compound & system & functional & remark & calculated gap of the thin slab with its surface states (before the step) [eV] & highest occupied level of the slab (before the step, relative to vacuum) [eV] & lowest unoccupied level of the slab (before the step, relative to vacuum) [eV] & calculated gap of the thin slab with its surface states (after the step, with any gaseous product gone) [eV] & highest occupied level of the slab (after the step, with any gaseous product gone, relative to vacuum) [eV] & lowest unoccupied level of the slab (after the step, with any gaseous product gone, relative to vacuum) [eV] \\
\hline
low-cristobalite SiO$_2$(101) carrying 4.9 single (Q³) SiOH groups per 100 Å² & reaction O-H* + GeCl4 + MeNH2 → O-GeCl3* + MeNH2·HCl (first ligand exchange), 1.63 nm² cell & HSE06-D3(BJ)//r2SCAN+rVV10 & - & 7.75 & -9.19 & -1.44 & 6.17 & -8.94 & -2.77 \\
(2×1)-reconstructed Si(100) surface with each dimer atom capped by a single Cl & etch step (*O)(*Si)(*SiCl)SiCl + Cl2(g) → (*O)(*SiCl)SiCl2 + *SiCl (Cl2 breaking the Si-Si back bond; O inserted in one of its back bonds), 1.18 nm² cell & HSE06-D3(BJ)//r2SCAN+rVV10 & its k-points omit Γ, so the gap may be too wide & 2.16 & -6.58 & -4.42 & 2.09 & -6.54 & -4.45 \\